* Rb2CdF2Cl2 (No. 139), external pressure of 6 GPa: vdW-DF3-opt2 lowest zone-centre optic mode frequency (negative when imaginary) 61.16 1/cm
* Ti2Se3 (R-3c), +1% biaxial strain in the (0001) plane, other dimensions held: DFT (PBEsol) lowest zone-centre optic mode frequency (negative when imaginary) 84.87 1/cm